| Crystal | System | Method | Remark | Shortest bond from adsorbate C to surface Rh [Å] | Longest C-C bond length within the adsorbate [Å] | Longest C-H bond length within the adsorbate [Å] |
|---|---|---|---|---|---|---|
| CCHCHCC on the (211) surface of rhodium precovered with 16.9 oxygen atoms per nm² | slab area 1.07 × 10⁻¹⁴ cm² per cell | rev-vdW-DF2 | the surface itself rearranges; the layer rearranges into a higher form than its reference, and a lower one may exist; the layer has a lower arrangement that the search missed; may include a further rebuilding of the surface; the layer is metastable | 1.96 | 1.46 | 1.10 |